Relaxed structures from a DFT study of the aqueous cleavage of the Hf-O bond of Hf(OH)3-OHf(OH)3 (a cluster model of HfO2) by F⁻; 3 further explicit waters

They can include metastable forms and fragments. Learned potentials proposed many of the starting structures.

An intermediate (1 F, 12 H, 2 Hf and 10 O atoms, charge -1, singlet), relaxed in B3LYP-D4 in a continuum of water:
25
pbc="F F F"
O -1.751 1.639 2.152
Hf 0.096 1.648 1.247
O 1.785 1.247 0.035
O 0.202 3.673 1.041
O -0.172 -0.533 1
Hf -0.136 -2.113 -0.505
O -0.991 1.702 -0.787
O -1.053 -0.664 -1.716
O -1.877 -3.032 -0.007
F 0.838 -3.251 0.873
O 0.38 -3.282 -2.086
O 1.113 1.55 3.005
O 1.875 -1.099 -0.894
H -1.895 2.05 -0.75
H 2.114 1.945 -0.548
H -0.146 4.162 0.283
H -1.053 0.77 -1.219
H -1.031 -0.747 -2.679
H -2.727 -2.784 -0.396
H 1.142 -3.166 -2.668
H -0.507 -0.895 1.836
H -2.378 0.906 2.126
H 2.078 1.493 3.03
H 2.194 -1.105 -1.809
H 1.9 -0.116 -0.565

The products' complex (1 F, 12 H, 2 Hf and 10 O atoms, charge -1, singlet), relaxed in B3LYP-D4 in a continuum of water:
25
pbc="F F F"
O -1.689 -0.066 -1.174
Hf -1.121 1.951 -0.98
O -1.455 1.848 1.032
O 0.776 1.375 -1.557
O -0.639 3.928 -0.984
Hf 1.198 -1.816 1.323
O 2.975 -1.472 2.255
O 0.329 -0.112 1.864
O 0.379 -3.099 2.675
F 1.856 -3.377 0.193
O -0.646 -2.105 -0.028
O -2.643 2.413 -2.267
O 1.972 -0.68 -0.529
H -2.476 -0.353 -1.656
H -1.35 2.652 1.561
H 1.433 2.075 -1.682
H 3.649 -2.152 2.389
H -0.309 0.588 1.608
H -0.201 -2.81 3.392
H -0.572 -2.799 -0.7
H -0.97 4.706 -1.448
H 1.494 0.121 -0.931
H -3.206 1.697 -2.593
H -1.062 -1.289 -0.494
H 2.276 -1.224 -1.27

The reactants' complex (1 F, 12 H, 2 Hf and 10 O atoms, charge -1, singlet), relaxed in B3LYP-D4 in a continuum of water:
25
pbc="F F F"
O -0.23 1.976 -0.445
Hf -1.377 -1.619 -0.498
O 0.551 -2.075 -1.046
O -2.247 -2.699 0.979
O -0.401 -0.55 1.136
Hf 0.973 1.134 1.306
O 1.959 0.097 -0.452
O 1.973 0.092 2.728
O 2.353 2.579 0.968
F 1.424 1.677 -2.329
O -2.227 -2.56 -2.01
O -2.162 0.224 -0.953
O -0.219 2.208 2.537
H 0.36 1.953 -1.271
H 0.712 -2.48 -1.91
H -2.836 -3.431 0.747
H 1.511 -0.765 -0.696
H 2.821 0.376 3.095
H 3.085 2.528 0.341
H -1.013 1.391 -0.665
H -0.663 -0.877 2.01
H 1.856 0.688 -1.276
H -2.647 0.332 -1.784
H -2.637 -3.011 -2.752
H -0.915 2.81 2.242

An intermediate (1 F, 12 H, 2 Hf and 10 O atoms, charge -1, singlet), relaxed in B3LYP-D4 in a continuum of water:
25
pbc="F F F"
O 0.519 2.642 -2.788
Hf 1.037 1.73 -1.017
O 1.225 3.484 0.012
O 2.993 1.475 -1.554
O 1.022 0.471 0.566
Hf 0.046 -1.084 1.287
O -1.806 -0.11 1.022
O 0.141 -0.68 3.308
O -0.315 -2.046 -0.58
F 1.602 -2.397 1.469
O -1.271 -2.927 2.068
O 0.469 -0.185 -2.186
O -1.247 1.779 -0.63
H -0.189 2.444 -3.414
H 1.441 3.486 0.954
H 3.621 1.076 -0.936
H -2.632 -0.598 0.906
H 0.286 -1.341 3.997
H 0.14 -2.881 -0.76
H -1.835 -2.748 2.838
H -1.853 -3.338 1.408
H -0.136 -0.091 -2.936
H 0.134 -0.967 -1.618
H -1.568 1.033 -0.008
H -1.824 1.771 -1.408
